Ni₃Sn [Pmmn], orientation-averaged, single crystal, fully diffuse surfaces, a < b / r²SCAN + a Boltzmann size-effect model (remark: not checked against measurements; its bulk resistivity comes from a calculation that missed its lab check) / electrical resistivity as a 5 nm thin film at 295 K: 17.8 μΩ cm / electrical resistivity as a 10 nm thin film at 295 K: 13.0 μΩ cm / electrical resistivity as a 20 nm thin film at 295 K: 10.4 μΩ cm / electrical resistivity as a 50 nm thin film at 295 K: 8.85 μΩ cm
a free-standing (001) film of 2 cation layers cut from non-polar orthorhombic (Pbcn) ZrO2, indexed on a 5.0 × 5.6 × 5.2 Å cell, bare / PBEsol on r²SCAN+rVV10 geometries (remark: not checked against measurements) / energy of the parent bulk crystal relative to the bulk monoclinic (P21/c) phase: 159.5 meV per cation
non-crystalline InGaZnO₄, O atom (bonded to 1 In, 1 Ga and 1 Zn at 1.84 to 2.14 Å), sample 5, generated by quenching, no defect introduced / r²SCAN with semicore states (remark: such values missed their lab check; a learned potential made the glass) / C_Q(¹⁷O): 3.73 MHz
GaN(0001) with 0.75 ML NH₂ and 0.25 ML NH₃ on the top-layer Ga atoms, band of the N-H stretch of hydrogen-bonded NH3 bonded to Ga (mixed with the N-H stretch of hydrogen-bonded NH2 bonded to Ga; the highest in wavenumber of 3 such; 3 modes per cell), 1.0 nm² supercell / PBEsol (remark: the slab has an unscreened polarization field) / intensity-weighted centroid of the harmonic frequencies: 3214 cm-1
suspended 3-cation-layer-thick TiO₂ membrane cut parallel to the (101) plane of anatase (I41/amd), uncovered surfaces / r²SCAN+rVV10 (remark: the same calculation in HSE06 missed its lab check; the k-mesh can miss a band edge) / IP (bulk VBM, average of both sides): 7.76 eV
amorphous La₂O₃ with one added La atom, Fermi level at the middle of the band gap / r2SCAN (remark: not checked against measurements; a learned potential made the glass) / thermodynamically stable charge state: 3 e
the gas-phase dissociative electron attachment e⁻ + SnH2(OMe2) → SnH(OMe2)⁻ (as loosely held pieces) + H / r²SCAN-D4//ωB97X-D3(BJ) (remark: not checked against measurements) / thermodynamic threshold energy at 0 K: 1.70 eV
F_O in amorphous In-Ga oxide (In:Ga = 3:1), at the oxygen site bound to gallium at 1.93 and 1.93 Å and to indium at 2.13 Å before defect formation / HSE06 (remark: a learned potential made the glass; not checked against measurements; one site in one model; in a larger cell the conduction band may take its electrons) / (1+/1-) thermodynamic transition level below the conduction band edge: -1.93 eV
clean W(110) surface, reaction MoO2(acac)2 → MoO2(acac)* + acac* (MoO2(acac)2 = bis(acetylacetonato)dioxomolybdenum), 1.48 nm² surface unit cell / rev-vdW-DF2//r²SCAN+rVV10 (remark: r2SCAN+rVV10 missed its lab check on barriers; a higher saddle may lie on the way; other bonds change too) / saddle-point energy relative to the isolated reactants: -4.77 eV
Co(CO)₂(NO)* → Co(CO)₂* + NO* on Si-terminated CoSi₂(111) / harmonic transition-state theory on r²SCAN+rVV10//rev-vdW-DF2 (remark: the same calculation in rev-vdW-DF2 missed its lab check on barriers; only an estimate, as no saddle converged; a reactant or product has no intact minimum) / log10 of the reverse rate coefficient in s⁻¹ per surface site at 300 °C, for unit coverages of the reacting species: 3.7
amorphous Si3N4 with 4.3 NH2 and 4.3 NH per nm², reaction MoO2Br2 → MoO2Br2* (in which the surface's Si-N bond parts) at a full inhibitor layer of acetylacetone (enol) (bound by Hacac + NH2* → C5H7O2* + NH3; 3.4 per nm²), less one molecule per cell,, 1.16 nm² cell, gas at 10 Pa / transition-state theory on HSE06-D3(BJ)//r²SCAN+rVV10 (remark: not checked against measurements; an unconfirmed saddle; its edge-sharing tetrahedra may be unusually reactive; one patch of a glass that a learned potential made; the slab has a lower form; with estimated vibrations) / log10 of the net turnover frequency in s⁻¹ at 250 °C, neglecting competing reactions: -9.7 / log10 of the net turnover frequency in s⁻¹ at 400 °C, neglecting competing reactions: -7.6 / log10 of the net turnover frequency in s⁻¹ at 550 °C, neglecting competing reactions: -6.6
gaseous Co(CO)(NO)(SMe2), name: carbonyl(dimethyl sulfide)(nitrosyl)cobalt / ωB97X-D3(BJ) / stockholder (Hirshfeld) charge on Co: 0.02 e / charge on the carbonyl ligand from Hirshfeld population analysis: -0.05 e / Hirshfeld charge on the nitrosyl ligand: -0.24 e / Hirshfeld charge on the dimethyl sulfide ligand: 0.27 e